| formula | space group | case | theory | work function φ [eV] |
|---|---|---|---|---|
| MnCuGa | P-6m2 | (11-20) surface, 6.1 Å film | AM05 | 4.42 |
| orthorhombic ScPdGa(001) | Pnma | d$_{slab}$ = 11.2 Å | DFT-r2SCAN | 4.48 |